DFT results

When the (010) surface plane of strontium metatantalate (SrTa₂O₆) (Pbcn) (against: SiC) is calculated with HSE06, as a correction to r²SCAN (remark: about 0.6 eV less on a face of like energy), the ionisation energy by HSE06 is 8.58 eV and the electron affinity by HSE06 is 2.52 eV.
When the (100) surface plane of MgGeTeO₆ (P4₂nm) is calculated with HSE06, as a correction to r²SCAN+rVV10, the ionisation energy by HSE06 is 9.52 eV and the electron affinity by HSE06 at the most stable face is 6.35 eV.
We ran HSE06, as a correction to r²SCAN+rVV10 on the (010) surface plane of TlIn₃O₃(OH)₅F (Pmn2₁) and found that its ionisation energy by HSE06 is 7.46 eV and its electron affinity by HSE06 at the most stable face is 4.97 eV.
When the (110) surface plane of ZnInGa₂As₃Te (Cmc2₁) (against: TiO2) is calculated with HSE06, as a correction to r²SCAN, the ionisation energy by HSE06 is 5.15 eV and the electron affinity by HSE06 is 4.05 eV.
When the (01-12) surface plane of CaSnF₆ (R-3) (against: CdTe) is calculated with HSE06, as a correction to r²SCAN+rVV10, the ionisation energy by HSE06 is 11.83 eV and the electron affinity by HSE06 is 3.95 eV.
We ran HSE06, as a correction to r²SCAN+U on the (10-10) surface plane of Rb₂Ba₄Mn₅TeO₁₈ (P-3m1) (remark: the crystal distorts in a learned potential) and found that its ionisation energy by HSE06 is 5.58 eV and its electron affinity by HSE06 is 1.55 eV.
We ran HSE06, as a correction to r²SCAN on the (111) surface plane of Ca₂HfO₄ (Pbam) and found that its ionisation energy by HSE06 is 5.93 eV and its electron affinity by HSE06 is 0.46 eV.
We ran HSE06, as a correction to r²SCAN+rVV10 on the (100) surface plane of rubidium tellurite (Rb₂TeO₃) (P2₁/c) (against: Si) and found that its ionisation energy by HSE06 is 5.01 eV and its electron affinity by HSE06 is -0.08 eV.
When the (100) surface plane of rutile germanium oxide (P4₂/mnm) is calculated with HSE06, as a correction to r²SCAN+rVV10, the ionisation energy by HSE06 is 9.58 eV and the electron affinity by HSE06 at the most stable face is 5.76 eV.
We ran HSE06, as a correction to r²SCAN+rVV10 on the (001) surface plane of InH₂F₅ (P2₁/m) and found that its ionisation energy by HSE06 is 11.63 eV and its electron affinity by HSE06 at the most stable face is 4.48 eV.
When the (100) surface of LuAlO3 (Pnma) (against: InP) is calculated with HSE06, as a correction to r²SCAN (remark: about 0.6 eV less on a face of like energy), the ionisation energy by HSE06 is 7.80 eV and the electron affinity by HSE06 is 0.06 eV.
We ran HSE06, as a correction to r²SCAN+rVV10 on the (0001) surface of GaAlS3 (P-3m1) (remark: about 2.1 eV less on a face of like energy) and found that its ionisation energy by HSE06 is 7.98 eV and its electron affinity by HSE06 is 5.18 eV.
When the (001) surface of CuIn4SbF20 (P-1) (against: GaN) is calculated with HSE06, as a correction to r²SCAN+rVV10, the ionisation energy by HSE06 is 12.45 eV and the electron affinity by HSE06 is 9.70 eV.
We ran HSE06, as a correction to r²SCAN+rVV10 on the (010) surface plane of BiScO₄ (Cmmm) and found that its ionisation energy by HSE06 is 8.60 eV and its electron affinity by HSE06 at the most stable face is 6.81 eV.
We ran HSE06, as a correction to r²SCAN+rVV10 on the (010) surface plane of Nb₅V₇O₃₀ (P2) (against: Si) and found that its ionisation energy by HSE06 is 9.67 eV and its electron affinity by HSE06 is 6.73 eV.
We ran HSE06, as a correction to r²SCAN+rVV10 on the (0001) surface plane of Na₂BaBi₃TcO₁₃ (P-3) and found that its ionisation energy by HSE06 is 9.45 eV and its electron affinity by HSE06 at the most stable face is 6.71 eV.
We ran HSE06, as a correction to r²SCAN+rVV10 on the (111) surface plane of InBrCl₂ (Fddd) (against: GaN) and found that its ionisation energy by HSE06 is 8.72 eV and its electron affinity by HSE06 is 4.57 eV.
We ran HSE06, as a correction to r²SCAN+rVV10 on the (010) surface plane of SrNb₆O₁₆ (Amm2) (remark: a learned potential puts a cut that couldn't be used 0.30 J/m² lower; the crystal distorts in a learned potential) and found that its ionisation energy by HSE06 is 7.09 eV and its electron affinity by HSE06 at the most stable face is 3.94 eV.
We ran HSE06, as a correction to r²SCAN+rVV10 on the (11-20) surface plane of SrSnF₆ (R-3) (against: CdTe) and found that its ionisation energy by HSE06 is 11.38 eV and its electron affinity by HSE06 is 4.05 eV.
We ran HSE06, as a correction to r²SCAN+rVV10 on the (10-14) surface plane of SrHf(BO₃)₂ (R-3c) and found that its ionisation energy by HSE06 is 8.64 eV and its electron affinity by HSE06 is 1.46 eV.
We ran HSE06, as a correction to r²SCAN+rVV10 on the (001) surface of InSbO2F4 (P21/c) (remark: from the mean of two faces 0.7 eV apart) and found that its ionisation energy by HSE06 is 9.83 eV and its electron affinity by HSE06 at the most stable face is 6.26 eV.
When the (001) surface plane of Cs₃Li₂MgPSeS (P2₁/m) is calculated with HSE06, as a correction to r²SCAN+rVV10, the ionisation energy by HSE06 is 1.83 eV and the electron affinity by HSE06 at the most stable face is -0.65 eV.
When the (20-1) surface plane of InSb₃Te₆ (P2₁/m) is calculated with HSE06, as a correction to r²SCAN+rVV10, the ionisation energy by HSE06 is 4.92 eV and the electron affinity by HSE06 at the most stable face is 4.61 eV.
We ran HSE06, as a correction to r²SCAN+U+rVV10 on the (100) surface plane of spinel nickel orthogermanate (remark: about 0.9 eV less on a face of like energy) and found that its ionisation energy by HSE06 is 8.23 eV and its electron affinity by HSE06 at the most stable face is 4.30 eV.
When the (100) surface plane of Cr₂Ge₃O₁₂ (C2/c) is calculated with HSE06, as a correction to r²SCAN+rVV10, the ionisation energy by HSE06 is 8.90 eV and the electron affinity by HSE06 is 6.48 eV.
We ran HSE06, as a correction to r²SCAN+rVV10 on the (001) surface plane of GaClF₂ (P-1) and found that its ionisation energy by HSE06 is 8.84 eV and its electron affinity by HSE06 at the most stable face is 4.21 eV.
We ran HSE06, as a correction to r²SCAN+rVV10 on the (100) surface plane of cesium metatantalate (CsTaO₃) (Fd-3m) and found that its ionisation energy by HSE06 is 6.86 eV and its electron affinity by HSE06 is 2.27 eV.
We ran HSE06, as a correction to r²SCAN+rVV10 on the (100) surface of Li2SiTeS2 (Cmc21) (against: water) (remark: about 0.6 eV more on a face of like energy) and found that its ionisation energy by HSE06 is 5.99 eV and its electron affinity by HSE06 is 2.68 eV.
When the (001) surface of Ni2V4MoO15 (C2/m) is calculated with HSE06, as a correction to r²SCAN+rVV10, the ionisation energy by HSE06 is 7.56 eV and the electron affinity by HSE06 is 4.03 eV.
When the (0001) surface plane of MnAlReO₇ (P-3) is calculated with HSE06, as a correction to r²SCAN+U+rVV10, the ionisation energy by HSE06 is 8.84 eV and the electron affinity by HSE06 at the most stable face is 5.13 eV.
We ran HSE06, as a correction to r²SCAN+rVV10 on the (01-12) surface of Sc2Cr3O12 (R-3) and found that its ionisation energy by HSE06 is 9.25 eV and its electron affinity by HSE06 at the most stable face is 5.50 eV.
When the (0001) surface plane of Na₂BaBi₃ReO₁₃ (P-3) is calculated with HSE06, as a correction to r²SCAN+rVV10, the ionisation energy by HSE06 is 10.30 eV and the electron affinity by HSE06 at the most stable face is 7.64 eV.